DFT results

Formula  Case  Theory  Remark  Total electron-impact ionization cross section at 8 eV [Å²]  Total electron-impact ionization cross section at 10 eV [Å²]  Total electron-impact ionization cross section at 12 eV [Å²]  Total electron-impact ionization cross section at 15 eV [Å²]  Total electron-impact ionization cross section at 20 eV [Å²]  Total electron-impact ionization cross section at 30 eV [Å²]
gaseous InMe2(NEtMe)  name: (ethylmethylamido)dimethylindium  binary-encounter-Bethe (BEB) theory on Hartree-Fock orbitals with an ωB97M-V threshold  not checked against measurements  0.134  0.598  1.40  3.10  7.63  14.1
gaseous TaCl2Br2  name: dibromodichlorotantalum  binary-encounter-Bethe (BEB) theory on Hartree-Fock orbitals with an ωB97M-V threshold  not checked against measurements; Hartree-Fock's electronic state may differ from DFT's  0.0495  0.283  0.525  2.40  7.00  12.6
gaseous BiI  name: bismuth monoiodide  binary-encounter-Bethe (BEB) theory on Hartree-Fock orbitals with an ωB97M-V threshold  not checked against measurements  0.0679  0.892  2.42  4.77  7.42  10.1
gaseous Zr(OiPr)  name: isopropoxozirconium  binary-encounter-Bethe (BEB) theory on Hartree-Fock orbitals with an ωB97M-V threshold  not checked against measurements; Hartree-Fock's electronic state may differ from DFT's  1.36  2.70  3.78  5.30  8.17  11.9